DFT results

With r²SCAN+D4, we obtain for AcBr3 (R-3, No. 148) a magnetization M of 0.00 Bohr magnetons per atom.
Calculations on TlBr (R3m, No. 160) with rev-vdW-DF2 yield a magnetization M of 0.00 Bohr magnetons per atom.
Calculations on FeIr3 (P63/mmc, No. 194) with r2SCAN yield a magnetization M of 0.00 Bohr magnetons per atom.
With PBE, we obtain for LiAu4 (I4/m, No. 87) a magnetization M of 0.00 Bohr magnetons per atom.
Calculations on CuMnSeI (Pmm2, No. 25) with r²SCAN+rVV10 yield a magnetization M of 0.00 Bohr magnetons per atom.
With r²SCAN+U, we obtain for Rb2MgNiF6 (P4/mmm, No. 123) a magnetization M of 0.00 Bohr magnetons per atom.
Calculations on TiPtSi (Pnma) with r2SCAN yield a magnetization M of 0.00 Bohr magnetons per atom.
With r2SCAN, we obtain for Hf2Zr2In (I4/mmm) a magnetization M of 0.00 Bohr magnetons per atom.
Calculations on CuTa2S6 (C2/m, No. 12) with rev-vdW-DF2 yield a magnetization M of 0.00 Bohr magnetons per atom.
Calculations on LuRh6SbAs3 (P-6m2, No. 187) with r2SCAN yield a magnetization M of 0.00 Bohr magnetons per atom.
With r2SCAN, we obtain for K3Ni2O4 (Cmcm) a magnetization M of 0.11 Bohr magnetons per atom.
With r2SCAN, we obtain for BaLaScHfO6 (R3) a magnetization M of 0.00 Bohr magnetons per atom.
Calculations on Nb5Au7 (P3m1, No. 156) with r2SCAN yield a magnetization M of 0.00 Bohr magnetons per atom.
With PBE, we obtain for HoIn3 (Pm-3m) (remark: 4f moments left out) a magnetization M of 0.00 Bohr magnetons per atom.
With PBE, we obtain for Cs4AuSb (I41/amd, No. 141) a magnetization M of 0.00 Bohr magnetons per atom.
Calculations on CaNi3O6 (Cmcm, No. 63) with r²SCAN+rVV10 yield a magnetization M of 0.00 Bohr magnetons per atom.
Calculations on Mg2AlO2(BO3) (P2/m, No. 10) with r2SCAN yield a magnetization M of 0.00 Bohr magnetons per atom.
Calculations on Ba3PCl3 (Pm-3m, No. 221) with r²SCAN+rVV10 yield a magnetization M of 0.00 Bohr magnetons per atom.
Calculations on ZnCoSe2 (I-42d) with r²SCAN+rVV10 yield a magnetization M of 0.00 Bohr magnetons per atom.
Calculations on Ni3TlPbS2 (R-3m, No. 166) with r²SCAN+rVV10 (remark: the magnetic order is undecided) yield a magnetization M of 0.09 Bohr magnetons per atom.
Calculations on RbCr3O8 (C2/m, No. 12) with r2SCAN yield a magnetization M of 0.00 Bohr magnetons per atom.
Calculations on Li2PbI4 (I4/mmm, No. 139) with r²SCAN+rVV10 yield a magnetization M of 0.00 Bohr magnetons per atom.
With r²SCAN+rVV10, we obtain for Mg3TeO6 (R3) a magnetization M of 0.00 Bohr magnetons per atom.
With PBE, we obtain for SbOF (P21/m, No. 11) a magnetization M of 0.00 Bohr magnetons per atom.